Computed values

## AgHZnP2O7 (space group P-1, triclinic), constrained to the NaHZnP2O7 lattice
PBE results
average nearest-neighbour interatomic distance: 1.559 Å
mean Ag-site bond distance (CN = 9): 2.670 Å

## Hf2SSe3 (space group P3m1, trigonal), under biaxial strain of +2% in the (0001) plane, other dimensions fixed
PBE+D3(BJ) results
average nearest-neighbour interatomic distance: 2.639 Å
shortest bond length from S to its first coordination sphere: 2.557 Å
maximum first-shell bond length around sulfur: 2.557 Å